Experimentally, GaSb (F-43m) has a longitudinal speed of sound of 4.3 km/s and a transverse speed of sound of 2.52 km/s. Experimentally, GaSb (sphalerite, F-43m) has a Knoop hardness of 4.48 GPa (varies by 0.27 GPa with indenter orientation). Experimentally, GaSb (zincblende, F-43m) has a Poisson's ratio of 0.31 and a Debye temperature of 266 K (300 K). PBE predicts that 2H-GaSb (remark: doubtful) has an elastic constant C44 of 23.42 GPa, a Poisson's ratio (Hill) of 0.247, a HV (empirical estimate) of 4.127 GPa, a speed of sound (longitudinal, polycrystalline) of 3.917 km/s, a polycrystalline shear wave velocity of 2.272 km/s and a Debye temperature ΘD from the average sound velocity of 241.5 K.
PET-OMAD-S (machine-learned potential) gives W2AuAl5 in P4/mmm an elastic constant C44 of 81.05 GPa.
PET-MAD-S 1.6 (machine-learned potential) gives NaScW2O8 in I-4 an elastic constant C44 of 27.25 GPa, a Poisson's ratio (Hill) of 0.364, a speed of sound (longitudinal, polycrystalline) of 4.539 km/s, a polycrystalline shear wave velocity of 2.100 km/s and a Debye temperature ΘD from the average sound velocity of 310.4 K.
PET-OMat-S (machine-learned potential) predicts that Co9Mn5 in P3m1 has an elastic constant C44 of 103.6 GPa.
PET-OMAD-S (machine-learned potential) predicts that Hf2Zr3C5 in R-3m has an elastic constant C44 of 174.5 GPa.
PET-MAD-S 1.6 (machine-learned potential) gives NaCuSnN2 in P-4m2 an elastic constant C44 of 14.14 GPa, a Poisson's ratio (Hill) of 0.343, a speed of sound (longitudinal, polycrystalline) of 4.537 km/s, a polycrystalline shear wave velocity of 2.216 km/s and a Debye temperature ΘD from the average sound velocity of 297.7 K.
EAM (force field) predicts that TiMo2 in I4/mmm has an elastic constant C44 of 103.5 GPa, a Poisson's ratio (Hill) of 0.294, a speed of sound (longitudinal, polycrystalline) of 6.320 km/s, a polycrystalline shear wave velocity of 3.413 km/s and a Debye temperature ΘD from the average sound velocity of 449.3 K.
MEAM (force field) predicts that Co7Pd3 in P3m1 has an elastic constant C44 of 101.9 GPa.